Formula; Case; Functional; Remark; QCC C_Q for Zn-67 [MHz]
InGaZnO4 in the amorphous phase; "Zn atom (bonded to 4 O; 3.75 Å from the defect) at an O vacancy holding one H (charge -1; as H on metal; the missing O was bonded to 2 Ga and 1 Zn; nearest metals Zn at 1.6 Å, Ga at 1.8 Å, Ga at 1.9 Å, Zn at 3.2 Å and In at 3.3 Å)"; HSE06 on r2SCAN geometries; "such values missed their lab check; a learned potential made the glass; it may ionize in a larger cell; metals trap two of the electrons, and in HSE06 such forms are almost never as stable as charge +1"; 34.5